- CaFe₂Ni₃ in P6/mmm, Caᵢ× center, 36-atom simulation cell: DFT (r2SCAN) maximum host-atom displacement Δr_max 1.417 Å